Calculated properties

When In on the Ge site (site 2 of 2) in Ge$_5$HfN$_8$ [I$\bar{4}$, no. 82] (1/10 substitution) is calculated with PBE (remark: doubtful), the calculated max. energy gap near E$_F$ is 1.592 eV.
When Te on the Cl site (site 2 of 2) in AsCl$_5$Mg$_4$ [P31m, no. 157] (1/15 substitution) is calculated with PBE0@PBE (remark: doubtful), the calculated max. energy gap near E$_F$ is 2.249 eV.
When Mn substituting for Fe in FeAlO3 [R32] (1 in 8) is calculated with HSE06, the calculated max. energy gap near E$_F$ is 1.924 eV, the calculated HOMO-LUMO energy gap ΔE$_{HL}$ is 1.540 eV, the total magnetization of the cell is 1 μB and the largest single-site spin moment (m$_{max}$) is 3.934 μB.
We ran LAK on As on the N site in boron nitride [F$\bar{4}$3m, no. 216] (1/27 substitution) and found that its calculated max. energy gap near E$_F$ is 4.086 eV and its calculated HOMO-LUMO energy gap ΔE$_{HL}$ is 4.086 eV. Measurements on undoped BN (cubic, F-43m) find a band gap of 6.0 eV (uncertainty 0.5 eV, X-ray emission spectra).